## matlockite PbClF
r2SCAN meta-GGA results
rms displacement at 298 K (Pb, c): 0.127 Å
rms displacement at 298 K (Pb, perpendicular to c): 0.117 Å
rms displacement at 298 K (Cl, c): 0.124 Å
rms displacement at 298 K (Cl, perpendicular to c): 0.126 Å
rms displacement at 298 K (F, c): 0.117 Å
rms displacement at 298 K (F, perpendicular to c): 0.118 Å

## La2ThS5 [Pnma]
r2SCAN meta-GGA results
rms displacement at 298 K (La, a): 0.088 Å
rms displacement at 298 K (La, b): 0.084 Å
rms displacement at 298 K (La, c): 0.086 Å
rms displacement at 298 K (Th, a): 0.081 Å
rms displacement at 298 K (Th, b): 0.070 Å
rms displacement at 298 K (Th, c): 0.077 Å

## KLiMnO2 [C2/m, monoclinic]
r2SCAN+U results
rms displacement at 298 K (K, a): 0.135 Å
rms displacement at 298 K (K, b): 0.137 Å
rms displacement at 298 K (K, c): 0.127 Å
rms displacement at 298 K (Li, a): 0.103 Å
rms displacement at 298 K (Li, b): 0.099 Å
rms displacement at 298 K (Li, c): 0.118 Å

## SrTa2O6 [P4/mmm, tetragonal]
r2SCAN meta-GGA results
rms displacement at 298 K (Sr, c): 0.077 Å
rms displacement at 298 K (Sr, perpendicular to c): 0.078 Å
rms displacement at 298 K (Ta, c): 0.060 Å
rms displacement at 298 K (Ta, perpendicular to c): 0.056 Å
rms displacement at 298 K (O, c): 0.092 Å
rms displacement at 298 K (O, perpendicular to c): 0.091 Å

## CoIn2GeO6 [R3, rhombohedral]
r2SCAN+U results
rms displacement at 298 K (Co, c): 0.080 Å
rms displacement at 298 K (Co, perpendicular to c): 0.066 Å
rms displacement at 298 K (In, c): 0.071 Å
rms displacement at 298 K (In, perpendicular to c): 0.061 Å
rms displacement at 298 K (Ge, c): 0.063 Å
rms displacement at 298 K (Ge, perpendicular to c): 0.057 Å

## MgAl2SiN4 [I-42m, tetragonal]
r2SCAN meta-GGA results
rms displacement at 298 K (N, c): 0.061 Å
rms displacement at 298 K (N, perpendicular to c): 0.059 Å

## NaZnHP2O7 [P-1, triclinic]
r2SCAN meta-GGA results
rms displacement at 298 K (O, a): 0.098 Å
rms displacement at 298 K (O, b): 0.101 Å
rms displacement at 298 K (O, c): 0.103 Å

## LiAlSiO4·H2O [Pna21]
r2SCAN meta-GGA results
rms displacement at 298 K (H, a): 0.236 Å
rms displacement at 298 K (H, b): 0.241 Å
rms displacement at 298 K (H, c): 0.289 Å
rms displacement at 298 K (Si, a): 0.075 Å
rms displacement at 298 K (Si, b): 0.073 Å
rms displacement at 298 K (Si, c): 0.070 Å

## orthorhombic GdScO3
r2SCAN meta-GGA results
rms displacement at 298 K (O, a): 0.078 Å
rms displacement at 298 K (O, b): 0.087 Å
rms displacement at 298 K (O, c): 0.079 Å

## KPrTe4 [P4/nbm]
r2SCAN+rVV10 results
rms displacement at 298 K (K, c): 0.135 Å
rms displacement at 298 K (K, perpendicular to c): 0.165 Å
rms displacement at 298 K (Pr, c): 0.128 Å
rms displacement at 298 K (Pr, perpendicular to c): 0.102 Å
rms displacement at 298 K (Te, c): 0.136 Å
rms displacement at 298 K (Te, perpendicular to c): 0.114 Å

## Ba2AuN2 [C2/c, monoclinic]
r2SCAN meta-GGA results
rms displacement at 298 K (N, a): 0.125 Å
rms displacement at 298 K (N, b): 0.119 Å
rms displacement at 298 K (N, c): 0.117 Å

## C4H8Cl2CoO2 [C2/c]
r2SCAN+rVV10 results
rms displacement at 298 K (Cl, a): 0.141 Å
rms displacement at 298 K (Cl, b): 0.129 Å
rms displacement at 298 K (Cl, c): 0.131 Å